We ran r2SCAN+rVV10 on TiMo2Te6 (C2/m) and found that its heat of formation is -0.4 eV/atom.
We ran r²SCAN on TiGeO4 (Pmn21) and found that its shear modulus G is 132 GPa and its elastic modulus is 335 GPa.
When BaZnP2Se6 (P21) is calculated with GGA-PBEsol, the B_0 is 20 GPa.
When NaCaBr3Cl2 (Pnma) is calculated with r²SCAN, the net magnetization is 0.0 Bohr magnetons per atom.
We ran GGA-PBEsol on the calcium hafnium sulfide CaHf3S6 (C2/m) and found that its net magnetization is 0.0 Bohr magnetons per atom.
We ran r2SCAN+rVV10 on the lead lanthanum silver selenide Pb4LaAgSe6 (I41/amd) and found that its heat of formation is -0.9 eV/atom.
We ran r²SCAN on the magnesium zirconium nitride Mg3Zr12N16 (Im-3m) and found that its density is 6.23 g/cm^3, its decomposition energy (negative if stable) is 11 meV atom⁻¹, its cohesive energy per atom is 6.64 eV/atom and its DOS(E_F) is 0.16 per eV per atom.
When the ruthenium iridium oxide RuIr3O8 (Immm) is calculated with r2SCAN, from the optical spectrum, the free-carrier plasma energy is 3.04 eV.
We ran r2SCAN, for the best-conducting or the mean polarisation on Hf4CN3 (Pm-3m) and found that its lowest plasmon resonance energy (max-conductivity or avg. polarization) is 2.88 eV.
We ran GGA-PBEsol on Hf12Ti8Be2Ga5Sb9 (P-62m) and found that its shear modulus G is 85 GPa and its elastic modulus is 210 GPa.
When ordered RbBr0.5Cl2.5 (120) (Pmc21) is calculated with r2SCAN+rVV10, the specific surface energy is 0.2 J m⁻².
When ZnAlON (Pmc21) is calculated with r²SCAN, the net magnetization is 0.0 Bohr magnetons per atom.